| Crystal | Symmetry | Case | Theory | Result |
|---|---|---|---|---|
| RhPt2 | I4/mmm | neutral H(i), 27-atom cell | rev-vdW-DF2 | density of states within about 0.4 eV of the Fermi level 1.555 states/eV per atom |
| Ga5AlN5As | P3 | neutral V(Ga) (site 3 of 3), 36-atom cell | r2SCAN | mean outward shift of the defect site's first shell of neighbours 0.326 Å; largest shift of a host atom 0.399 Å |